With HSE06 on r²SCAN geometries, we obtain for an In atom (bonded to 4 O; 3.52 Å from the defect) at an O vacancy with one H 2.5 Å away (charge +1; as H on metal; the missing O was bonded to 3 Ga; the metals nearest to the vacant site are Ga at 1.8 Å, Ga at 2.2 Å, Ga at 2.3 Å, Zn at 2.8 Å and Ga at 3.1 Å) in a-InGaZnO (In:Ga:Zn = 1:4:1) (remark: such values missed their lab check, which had only other elements; a learned potential made the glass) a ¹¹⁵In C_Q of -224 MHz.
Calculations on an In atom (bonded to 5 O; to 6 O without the defect; 3.66 Å from the defect) at interstitial H (charge -1; as H on metal; nearest metals In at 1.8 Å, In at 2.8 Å, Zn at 2.9 Å, Ga at 3.2 Å and In at 3.2 Å) in amorphous In-Ga-Zn oxide (In:Ga:Zn = 10:1:1) with LAK on r²SCAN geometries (remark: such values missed their lab check, which had only other elements; a learned potential made the glass; usually not the lowest form at this charge; includes a lasting rearrangement of the glass) yield a ¹¹⁵In C_Q of -211 MHz.
Calculations on an In atom (bonded to 6 O; 3.95 Å from the defect) at an O vacancy with one H 2.5 Å away (charge -1; as H on metal; the missing O was bonded to 2 In, 1 Ga and 1 Zn; the metals nearest to the vacant site are In at 1.8 Å, In at 1.9 Å, In at 2.7 Å, In at 3.3 Å and Ga at 3.6 Å) in a-InGaZnO (In:Ga:Zn = 5:1:3) with LAK on r²SCAN geometries (remark: such values missed their lab check, which had only other elements; a learned potential made the glass; it may ionize in a larger cell; metals trap two of the electrons, and in HSE06 such forms are almost never as stable as charge +1) yield a ¹¹⁵In C_Q of -232 MHz.
With r2SCAN, we obtain for an In atom (bonded to 5 O; 3.92 Å from the defect) at an O vacancy holding one H (charge +1; as H on metal; the missing O was bonded to 2 In and 1 Zn; nearest metals In at 2.1 Å, Zn at 2.5 Å, Zn at 2.6 Å, In at 2.7 Å and Zn at 3.2 Å) in amorphous In-Ga-Zn oxide (In:Ga:Zn = 2:1:2) (remark: such values missed their lab check, which had only other elements; a learned potential made the glass) a ¹¹⁵In C_Q of 268 MHz and a ηQ of 0.42.
With HSE06 on r²SCAN geometries, we obtain for an In atom (with a share of the trapped electrons; neighbours O at 2.17, 2.19, 2.20, 2.27 and 2.38 Å; nearest metal Zn at 2.71 Å; 2.01 Å from the defect) at an O vacancy holding one H (charge -1; as H on metal; the missing O was bonded to 1 In, 1 Ga and 2 Zn; nearest metals Ga at 1.5 Å, Zn at 1.9 Å, In at 2.0 Å, Zn at 2.7 Å and Zn at 2.8 Å) in a-InGaZnO (In:Ga:Zn = 5:1:6) (remark: such values missed their lab check, which had only other elements; a learned potential made the glass; it may ionize in a larger cell; metals trap two of the electrons, and in HSE06 such forms are almost never as stable as charge +1) a ¹¹⁵In C_Q of -214 MHz and a ηQ of 0.66.
With LAK on r²SCAN geometries, we obtain for an In atom (bonded to 6 O; 3.82 Å from the defect) at interstitial H (charge -1; as a hydroxyl; nearest metals Ga at 2.2 Å, Zn at 2.3 Å, In at 2.4 Å, In at 3.0 Å and In at 3.0 Å) in a-InGaZnO (In:Ga:Zn = 2:1:1) (remark: such values missed their lab check, which had only other elements; a learned potential made the glass; it may ionize in a larger cell; metals trap two of the electrons, and in HSE06 such forms are almost never as stable as charge +1) a ¹¹⁵In C_Q of -133 MHz.
With r2SCAN, we obtain for an In atom (bonded to 6 O; 2.43 Å from the defect) at interstitial H (charge +1; as a hydroxyl; nearest metals In at 2.4 Å, In at 2.4 Å, In at 2.7 Å, Ga at 2.7 Å and Ga at 2.9 Å) in amorphous In-Ga oxide (In:Ga = 2:1) (remark: such values missed their lab check, which had only other elements; a learned potential made the glass) a ¹¹⁵In C_Q of 240 MHz and a ηQ of 0.81.
With HSE06 on r²SCAN geometries, we obtain for an In atom (bonded to 6 O; 2.90 Å from the defect) at interstitial H (charge -1; as a hydroxyl; nearest metals In at 2.4 Å, In at 2.6 Å, In at 2.6 Å, In at 2.9 Å and In at 2.9 Å) in In2O3 in the amorphous phase (remark: such values missed their lab check, which had only other elements; a learned potential made the glass; it may ionize in a larger cell; metals trap two of the electrons, and in HSE06 such forms are almost never as stable as charge +1; includes a lasting rearrangement of the glass) a ¹¹⁵In C_Q of 289 MHz.